With DFT (PBEsol), we obtain for Pb2ZrTiO6 [P4/mmm] a reciprocal of the direction-averaged inverse hole effective mass of 0.432 m_0.
Calculations on a 2D sheet of V2GeO2 with WC yield a net spin moment of 0.39 μB/atom.
Calculations on a 2D sheet of SnS (biaxial strain ε_∥ = +1.5%) with r2SCAN meta-GGA (remark: doubtful: it relaxed to a cell whose proportions differ from the given one's by over 8%; without LO-TO splitting) yield a maximum zone-center phonon frequency (no LO-TO splitting) of 318 cm-1.
Calculations on C15 ScAl2 (-1.5% strain applied along the [111] axis) with r2SCAN meta-GGA yield an electronic density of states near the Fermi level (within about 0.2 eV) of 0.552 states/eV per atom.
Calculations on PtIn2 [#225] with WC yield an electronic density of states near the Fermi level (within about 0.2 eV) of 0.399 states/eV per atom and a Fermi velocity averaged over the Fermi surface of 10.92 10⁵ m/s.
Calculations on Ga2AlAs3 [Imm2] (+2% biaxial strain in the (001) plane) with revPBE yield a reciprocal of the direction-averaged inverse hole effective mass of 0.123 m_0.
Calculations on GeSb2Se4 [R-3m] with r2SCAN meta-GGA (remark: doubtful: it includes the strain energy of another functional's geometry) yield a formation enthalpy of 0.02 eV/atom.
With EAM (force field), we obtain for Au3Ag2Cu2Al2 [#156] (at 1.5 GPa) a volume per atom of 15.8 Å3/atom.
With HSE06@PBE, we obtain for a 2D sheet of ordered W0.5Mo0.5S2 (uniaxial strain ε_xx = +2%, x ∥ shortest lattice vector) an ionization energy of 6.03 eV.
With r2SCAN meta-GGA, we obtain for Nb3Mo3Co7 [R3m] a volume per atom of 12.9 Å3/atom.
With DFT (PBE), we obtain for ordered Sn0.5Si0.5O2 [#5] (ε_biax = +3% in the (100) plane) a d_max from O to its first coordination shell of 1.981 angstrom and a (100) out-of-plane strain of -1.310 %.
Calculations on V3NiAl2B [Fd-3m] with DFT (PBE) yield a net spin moment of 0.00 μB/atom.
With PBE+D3(BJ), we obtain for ordered Cd0.5Zn0.5Te [#156] (ε_biax = +1.5% in the (0001) plane) a reciprocal of the direction-averaged inverse hole effective mass of 0.193 m_0, a strain energy per atom of 3.492 meV atom⁻¹ and a mean biaxial stress (tension positive) of 1.178 GPa.
Calculations on tetragonal PbTiO3 [P4mm] with B3LYP yield a theoretical E_gap of 3.59 eV.
Calculations on InGa3Al2N6 [#146] (ε_biax = +1.5% in the (0001) plane) with DFT (PBEsol) yield an a of 5.656 angstrom, a c-axis lattice parameter of 15.47 angstrom, a density of 5.371 g/cc, a mean NN distance of 1.944 angstrom, a d_min(Ga–first shell) of 1.959 angstrom and a d_max from Ga to its first coordination shell of 2.011 angstrom.
With DFT (PBEsol), we obtain for YScIn2N4 [#166] (-4.5% uniaxial deformation along [11-20], cell otherwise fixed) a lowest q = 0 optical phonon frequency ν_opt (minus sign if imaginary) of 87.49 cm-1, a mean electronic dielectric constant ε_∞ of 8.793 and a n_avg (long-wavelength limit, mean over directions) of 2.965.
With DFT (PBEsol), we obtain for InAlAsSb [#156] (+1% strain applied along the [11-20] axis) an avg. transverse strain ε_T of -0.278 %.
Calculations on Ti2CSn [#194] (lattice fixed to that of Hf2CSn) with r2SCAN meta-GGA yield an electronic density of states near the Fermi level (within about 0.2 eV) of 0.614 states/eV per atom.
With PET-OMat-S (machine-learned potential), we obtain for La3MnBr3 [Pm-3m] (remark: not the ground state) a bulk modulus B of 41 GPa.
Calculations on Ge4HfSnO8 [P2/m] with DFT (PBEsol) yield an electron effective mass m* of 0.59 m_0.
With SevenNet-l3i5 (machine-learned potential), we obtain for Cu2CdSnS4 [#164] (at 5 GPa) a volume per atom of 21.8 Å3/atom.
Calculations on PbTi2SiO8 [#156] (at 3 GPa) with DFT-LDA yield a theoretical E_g (direct) of 2.476 eV.
Calculations on Ga4P2AsSb [#25] (ε_biax = +1% in the (100) plane) with DFT (PBE) yield a strain energy per atom of 1.907 meV atom⁻¹ and a mean biaxial stress (tension positive) of 1.332 GPa.
Calculations on ZnSiN2 [R3m] with DFT (PBE) yield an a of 3.083 angstrom, a c-axis lattice parameter of 15.67 angstrom, a density of 4.690 g/cc and a mean NN distance of 1.789 angstrom.
Calculations on HfSnS4 [#12] with rev-vdW-DF2 yield a volume per atom of 22.7 Å3/atom.
Calculations on Ag3CdNiSe4 [P-43m] (spins ferromagnetic) with RPBE yield a formation enthalpy of 0.02 eV/atom.
With PET-MAD-S 1.6 (machine-learned potential), we obtain for AuInS2 [P3m1] a bulk modulus B of 47 GPa.
With MACE-MPA-0+D3(BJ) (machine-learned potential), we obtain for AgH4YO4 [#10] (remark: without LO-TO splitting) a maximum zone-center phonon frequency (no LO-TO splitting) of 3729 cm-1.
With DFT (PBEsol), we obtain for CdZn3S2Te2 [Amm2] (Imm2 order) an energy relative to the Cmm2 ordering of 3.116 meV atom⁻¹.
Calculations on Hf2NbN3 [#65] with r2SCAN meta-GGA yield an energy relative to the I4/mmm ordering of 9.115 meV atom⁻¹.
With r2SCAN+D3(BJ), we obtain for SiWO5 [I4mm] (remark: doubtful) a reciprocal of the direction-averaged inverse hole effective mass of 1.343 m_0.
With GW (G₀W₀@PBE), we obtain for ordered Ga0.5Al0.5N [#156] (at 12 GPa) a theoretical E_g (direct) of 4.786 eV.